First-principles data

| compound | space group | theory | DMC cohesive energy [eV atom⁻¹] |
|---|---|---|---|
| Rb1 Sb1 | P2₁/c | diffusion Monte Carlo on cohesion (with LDA's fixed nodes) | 2.26 |
| Cl1 F5 | I4 | diffusion Monte Carlo on cohesion (with LDA's fixed nodes) | 1.31 |
| Sr4Al6O12S | I-43m | diffusion Monte Carlo on cohesion (with LDA's fixed nodes) | 6.05 |
| H4 Mg1 Rb2 | Pnma | diffusion Monte Carlo on cohesion (with LDA's fixed nodes) | 2.10 |